Simulation summary

| compound | system | method | remark | result |
|---|---|---|---|---|
| amorphous phase of Nb₂O₅ | reaction Nb-O + NH3 → Nb-NH2 + H-O of one molecule with one Nb-O bond, one representative bond, d(Nb–O) = 2.01 Å, forming ∠Nb–O–Nb = 105° and 124°, attacked Nb bound to 5 O, leaving O to 3 Nb | r2SCAN+rVV10 | this method missed its lab check on reaction energies; a learned potential made the glass; other bonds change too; the search is unsure in glasses with a metal | Gibbs free energy of reaction at 25 °C with each gas at 1 bar 0.95 eV; Gibbs free energy of reaction at 400 °C with each gas at 1 bar 1.61 eV; Gibbs free energy of reaction at 900 °C with each gas at 1 bar 2.44 eV |
| amorphous GeSe | reaction Ge-Se + H2O → Ge-OH + H-Se of one molecule with one Ge-Se bond, at one 2.47 Å bond picked as typical, with the attacked Ge bonded to 2 Se and 2 Ge, and the leaving Se to 3 Ge at angles of 111° and 116° to the bond | r2SCAN+rVV10 | this method missed its lab check on reaction energies; a learned potential made the glass | Gibbs free energy of reaction at 25 °C with each gas at 1 bar 1.38 eV; Gibbs free energy of reaction at 400 °C with each gas at 1 bar 1.92 eV; Gibbs free energy of reaction at 900 °C with each gas at 1 bar 2.58 eV |
| amorphous phase of GeSe₂ | reaction Se-Se + H2 → Se-H + H-Se of one molecule with one Se-Se bond, one bond chosen as typical (2.35 Å), attacked Se coordinated by 1 Se and 1 Ge, leaving Se by 1 Se and 1 Ge, angle to the bond 94° | r2SCAN+rVV10 | this method missed its lab check on reaction energies; a learned potential made the glass | Gibbs free energy of reaction at 25 °C with each gas at 1 bar 0.27 eV; Gibbs free energy of reaction at 400 °C with each gas at 1 bar 0.67 eV; Gibbs free energy of reaction at 900 °C with each gas at 1 bar 1.20 eV |
| normal-density amorphous SiO₂ generated by bond switching | reaction Si-O + HBr → Si-Br + H-O of one molecule with one Si-O bond, site selected as typical, Si–O distance 1.6 Å, first shell of 4 O for the attacked Si and 2 Si for the leaving O, Si–O–Si = 155° | r2SCAN+rVV10 | this method missed its lab check on reaction energies; the glass is a bond-switching model; the attacked bond doesn't fully break | Gibbs free energy of reaction at 25 °C with each gas at 1 bar 2.01 eV; Gibbs free energy of reaction at 400 °C with each gas at 1 bar 2.61 eV; Gibbs free energy of reaction at 900 °C with each gas at 1 bar 3.37 eV |
| amorphous H₁₂Si₁₀₈ (a-Si:H, 10 at.% H) | reaction Si-H + HCl → Si-Cl + H2 of one molecule with one Si-H bond, at one typical 1.49 Å bond, attacked Si bonded to 2 H and 2 Si, leaving H bonded to 1 Si | r2SCAN+rVV10 | this method missed its lab check on reaction energies; a learned potential made the glass; some cells of the glass have a lower form | free energy change of the reaction at 25 °C with the by-product evolved as gas and every gaseous species at 1 bar -0.14 eV; free energy change of the reaction at 400 °C with the by-product evolved as gas and every gaseous species at 1 bar -0.03 eV; free energy change of the reaction at 900 °C with the by-product evolved as gas and every gaseous species at 1 bar 0.09 eV |
| amorphous SiBCN with 8% H (modelled as Si28B24N54C8H10) | reaction Si-N + CH3OH → Si-OCH3 + H-N of one molecule with one Si-N bond, at one 1.78 Å bond picked as typical, with the attacked Si bonded to 4 N, and the leaving N to 3 Si at angles of 111° and 122° to the bond | r2SCAN+rVV10 | this method missed its lab check on reaction energies; the glass is a bond-switching model; this glass's gap and easiest reactions may be those of defects | Gibbs free energy of reaction at 25 °C with each gas at 1 bar 1.16 eV; Gibbs free energy of reaction at 400 °C with each gas at 1 bar 1.91 eV; Gibbs free energy of reaction at 900 °C with each gas at 1 bar 2.88 eV |
| silicon-rich hydrogenated amorphous silicon nitride (SiN:H) with 13% H (modelled as Si52N56H16) | reaction Si-Si + HCl → Si-Cl + H-Si of one molecule with one Si-Si bond, at one 2.41 Å bond picked as typical, with the attacked Si bonded to 1 H, 2 N and 1 Si, and the leaving Si to 3 N and 1 Si at angles of 107°, 110° and 111° to the bond | r2SCAN+rVV10 | this method missed its lab check on reaction energies; the glass is a bond-switching model | Gibbs free energy of reaction at 25 °C with each gas at 1 bar 0.83 eV; Gibbs free energy of reaction at 400 °C with each gas at 1 bar 1.45 eV; Gibbs free energy of reaction at 900 °C with each gas at 1 bar 2.25 eV |